Simulation summary

Within HSE, C12H16N4NiO4S (space group C2/c) is found to have a calculated direct gap E_g^dir of 4.84 eV. Within HSE, monoclinic Tl2SnCl2F4 (space group #12) is found to have a calculated direct gap E_g^dir of 4.78 eV, a calculated E_g (with SOC) of 4.30 eV and a calculated smallest same-k valence-to-conduction gap with SOC of 4.72 eV. cubic Cs2PoCl6 (space group #225) was studied in r2SCAN+rVV10, where its calculated direct gap E_g^dir equals 3.73 eV and its calculated E_g (with SOC) equals 2.47 eV. Within HSE, orthorhombic RbAg2TaS4 (space group #40) is found to have a calculated direct gap E_g^dir of 3.09 eV, a calculated E_g (with SOC) of 3.00 eV and a calculated smallest same-k valence-to-conduction gap with SOC of 3.06 eV. triclinic LiBaMg2AlSi3O10F2 (space group #1) was studied in HSE, where its calculated direct gap E_g^dir equals 6.36 eV and its calculated E_g (with SOC) equals 6.32 eV. Within r2SCAN+rVV10, monoclinic C6H4Br2S3 (space group #14) is found to have a calculated direct gap E_g^dir of 3.12 eV. orthorhombic Cr2O3F (space group #74) was studied in HSE, where its calculated direct gap E_g^dir equals 0.14 eV. 1T-LiVS2 was studied in HSE, where its calculated direct gap E_g^dir equals 1.51 eV. Within HSE, monoclinic AgAuSe (space group #9) is found to have a calculated direct gap E_g^dir of 2.04 eV, a calculated E_g (with SOC) of 1.69 eV and a calculated smallest same-k valence-to-conduction gap with SOC of 1.97 eV. trigonal NaLuP2Se6 (space group #163) was studied in HSE, where its calculated direct gap E_g^dir equals 3.09 eV and its calculated E_g (with SOC) equals 3.04 eV. orthorhombic Rb2LiNd(BO3)2 (space group #57) was studied in HSE (remark: 4f levels left out), where its calculated direct gap E_g^dir equals 6.05 eV. Within HSE, orthorhombic Rb2Mg5As4 (space group #63) is found to have a calculated direct gap E_g^dir of 2.12 eV and a calculated E_g (with SOC) of 2.05 eV. Within HSE, rhombohedral YAuTe2 (space group #160) is found to have a calculated direct gap E_g^dir of 1.16 eV, a calculated E_g (with SOC) of 0.79 eV and a calculated smallest same-k valence-to-conduction gap with SOC of 0.98 eV. Within HSE, tetragonal RaFe2S4 (space group #87) is found to have a calculated direct gap E_g^dir of 2.70 eV and a calculated E_g (with SOC) of 2.39 eV. orthorhombic KSb (space group #19) was studied in r2SCAN+rVV10, where its calculated direct gap E_g^dir equals 0.90 eV and its calculated E_g (with SOC) equals 0.87 eV. As measured, KSb (P21/c) has a band gap of 0.9 eV. triclinic WBrCl3 (space group #2) was studied in r2SCAN+U+rVV10, where its calculated direct gap E_g^dir equals 1.20 eV and its calculated E_g (with SOC) equals 1.19 eV. triclinic C34H28N6O2 (space group #2) was studied in HSE, where its calculated direct gap E_g^dir equals 3.92 eV and its calculated E_g (with SOC) equals 3.92 eV. Within HSE, orthorhombic FeTiF6 (space group #71) is found to have a calculated direct gap E_g^dir of 2.16 eV. Within HSE, trigonal KZnCrF6 (space group #163) is found to have a calculated direct gap E_g^dir of 5.99 eV. Within HSE, tetragonal Ta2Co2InSb (space group #122) is found to have a calculated direct gap E_g^dir of 1.18 eV, a calculated E_g (with SOC) of 1.11 eV and a calculated smallest same-k valence-to-conduction gap with SOC of 1.11 eV. monoclinic Rb3PuO4(OH)2·H2O (space group #14) was studied in HSE, where its calculated direct gap E_g^dir equals 3.86 eV. Mg2ZnTe3 (space group Cc) was studied in HSE, where its calculated direct gap E_g^dir equals 2.93 eV, its calculated E_g (with SOC) equals 2.64 eV and its calculated smallest same-k valence-to-conduction gap with SOC equals 2.64 eV. Within HSE, cubic TiRhAs (space group #216) is found to have a calculated direct gap E_g^dir of 2.37 eV and a calculated E_g (with SOC) of 1.59 eV. orthorhombic Na2Ba4Ru2O11 (space group #38) was studied in HSE, where its calculated direct gap E_g^dir equals 1.35 eV.